DFT results

[r2SCAN] amorphous Ga2O3, 14 O atoms (those within 4 Å of the defect) at an O vacancy holding one H (charge +1; as H on metal; the missing O was bonded to 3 Ga; nearest metals Ga at 1.9 Å, Ga at 2.2 Å, Ga at 2.6 Å, Ga at 2.7 Å and Ga at 2.9 Å) (remark: not checked against measurements; a learned potential made the glass; without the cell's charged background, about 0.2 eV higher per unit of positive charge): site-averaged initial-state O 1s CLBE shift relative to the same sites without the defect = 0.16 eV
[optB88-vdW on rev-vdW-DF2 geometries] bare Ta(110) surface, ordered monolayer of the phosphonic acid C10H6F17O3P (R-PO(OH)2 → RPO3* + H2, R = 1H,1H,2H,2H-perfluorodecyl) (remark: not checked against measurements; a small difference, which magnifies errors): reaction energy per additional molecule as coverage goes from 2.61 to 3.26 nm⁻² (negative if favourable) = -6.7 eV, reaction energy per additional molecule as coverage goes from 3.26 to 3.72 nm⁻² (negative if favourable) = -4.1 eV
[r2SCAN+rVV10//rev-vdW-DF2] the reaction (CH3)2NNH2* → CH3N(CH2)NH2* + H* on Rh(111) precovered with 2.5 Me-amd per nm², 1.57 nm² cell, Me-amd: N,N'-dimethylacetamidinate (remark: the same calculation in rev-vdW-DF2 missed its lab check on clean surfaces' barriers; the slab's lower magnetic state isn't used): activation energy (Ea) relative to the adsorbed reactant state = 0.65 eV
[PBEsol on r2SCAN geometries] rhodium silicide (No. 62), Sb interstitial (remark: not checked against measurements; it pushes an atom of Si off its site): E_sol(Sb) vs. bulk Sb = 3.76 eV